Simulation summary

formula; case; theory; remark; apparent activation energy relative to the separated reactants [eV]; activation energy from the adsorbed state [eV]; ΔETS, inhibited minus uninhibited surface, each at its best site [eV]
amorphous SiO2 with 4.1 OH per nm²; "reaction O-H* + Ru(dmpd)2 → O-Ru(dmpd)* + Hdmpd (Ru(dmpd)2 = bis(2,4-dimethylpentadienyl)ruthenium) at a full inhibitor layer of (dimethylamino)trimethylsilane (bound by SiMe3(NMe2) + H* → SiC3H9* + C2H7N; 2.8 per nm²), 1.45 nm² cell"; HSE06-D3(BJ)//r²SCAN+rVV10; "not checked against measurements; from a constrained structure, not a true saddle; one patch of a glass that a learned potential made; the slab has a lower form"; 2.81; 3.46; 2.63